Computed values

Hf4CoBi2 (space group I4/mcm) was studied in r²SCAN, where its total magnetic moment per atom equals 0.00 μB/atom.

Sn16CdCa7O40 (space group Fmm2) was studied in HSE, where its total magnetic moment per atom equals 0.00 μB/atom.

Within r2SCAN+rVV10, BeRu15C64O64 (space group C2/m) is found to have a total magnetic moment per atom of 0.00 μB/atom.

Within r²SCAN, La8Si5ON14 (space group P-1) is found to have a total magnetic moment per atom of 0.00 μB/atom.

Within r2SCAN+rVV10, NbTl3S4 (space group I-43m) is found to have a total magnetic moment per atom of 0.00 μB/atom.

N8O16TcAs7F48 (space group P1) was studied in r2SCAN+rVV10 (remark: the magnetic order is undecided), where its total magnetic moment per atom equals 0.03 μB/atom.

Within r2SCANh, Sn15TiS32 (space group R-3m) is found to have a total magnetic moment per atom of 0.00 μB/atom.

Within r2SCAN+rVV10, La10Se19 (space group P4_2/n) is found to have a total magnetic moment per atom of 0.00 μB/atom.